According to r²SCAN with spin–orbit coupling, CB electrons in rubidium hexafluorosilicate (Rb₂SiF₆) in Fm3̄m has a Seebeck coefficient at 600 K (doping 1e+18 per cm³) of -504 μV/K, a Seebeck coefficient at 600 K (doping 1e+19 per cm³) of -308 μV/K and a Seebeck coefficient at 600 K (doping 1e+20 per cm³) of -131 μV/K.
At the r²SCAN with spin–orbit coupling level, electrons in SnIrS in P21/c (remark: The undoped crystal's own electrons and holes change the coefficient by 10 μV/K or more up to 10¹⁹ per cm³ at 600 K and up to 10²⁰ at 900 K, and the second set's often at heavier doping and lower temperature too. Those values, of which some even have their sign reversed, hang on the gap, and on giving electrons and holes the same relaxation time. r2SCAN usually makes a gap too narrow. HSE06 gives these bands a gap of 0.70 eV) shows a Seebeck coefficient at 600 K (doping 1e+18 per cm³) of -1 μV/K, a Seebeck coefficient at 600 K (doping 1e+19 per cm³) of -354 μV/K, a Seebeck coefficient at 600 K (doping 1e+20 per cm³) of -261 μV/K and a Seebeck coefficient at 600 K (doping 1e+21 per cm³) of -111 μV/K.
According to HSE06 with spin–orbit coupling, p-type carriers in ZrMoO₅ in C2/c has a Seebeck coefficient at 600 K (doping 1e+18 per cm³) of 721 μV/K, a Seebeck coefficient at 600 K (doping 1e+19 per cm³) of 522 μV/K, a Seebeck coefficient at 600 K (doping 1e+20 per cm³) of 323 μV/K and a Seebeck coefficient at 600 K (doping 1e+21 per cm³) of 111 μV/K.
At the HSE06 with spin–orbit coupling level, holes in Sn2TeSe6 in C2/m shows a Seebeck coefficient at 600 K (doping 1e+18 per cm³) of 500 μV/K, a Seebeck coefficient at 600 K (doping 1e+19 per cm³) of 400 μV/K, a Seebeck coefficient at 600 K (doping 1e+20 per cm³) of 213 μV/K and a Seebeck coefficient at 600 K (doping 1e+21 per cm³) of 60 μV/K.
According to r²SCAN with spin–orbit coupling, CB electrons in BaLaAuTe₂S in Cmcm (remark: The undoped crystal's own electrons and holes change the coefficient by 10 μV/K or more up to 10¹⁸ per cm³ at 900 K, and the second set's often at heavier doping and lower temperature too. Those values hang on the gap, and on giving electrons and holes the same relaxation time. r2SCAN usually makes a gap too narrow) has a Seebeck coefficient at 600 K (doping 1e+18 per cm³) of -554 μV/K, a Seebeck coefficient at 600 K (doping 1e+19 per cm³) of -359 μV/K, a Seebeck coefficient at 600 K (doping 1e+20 per cm³) of -184 μV/K and a Seebeck coefficient at 600 K (doping 1e+21 per cm³) of -61 μV/K.
According to HSE06 with spin–orbit coupling, holes in Ca3Ga2P4 in C2/c has a Seebeck coefficient at 600 K (doping 1e+18 per cm³) of 465 μV/K, a Seebeck coefficient at 600 K (doping 1e+19 per cm³) of 271 μV/K and a Seebeck coefficient at 600 K (doping 1e+20 per cm³) of 113 μV/K.
According to HSE06 with spin–orbit coupling, p-type carriers in Ba₄Nb₂O₉ in P3̄m1 has a Seebeck coefficient at 600 K (doping 1e+18 per cm³) of 806 μV/K, a Seebeck coefficient at 600 K (doping 1e+19 per cm³) of 608 μV/K, a Seebeck coefficient at 600 K (doping 1e+20 per cm³) of 410 μV/K and a Seebeck coefficient at 600 K (doping 1e+21 per cm³) of 219 μV/K.
At the r²SCAN with spin–orbit coupling level, p-type carriers in YAgF₄ in P4/mmm (remark: The holes are so heavy that they may hop rather than move in bands, which the calculation assumes) shows a Seebeck coefficient at 600 K (doping 1e+18 per cm³) of 885 μV/K, a Seebeck coefficient at 600 K (doping 1e+19 per cm³) of 687 μV/K, a Seebeck coefficient at 600 K (doping 1e+20 per cm³) of 488 μV/K and a Seebeck coefficient at 600 K (doping 1e+21 per cm³) of 288 μV/K.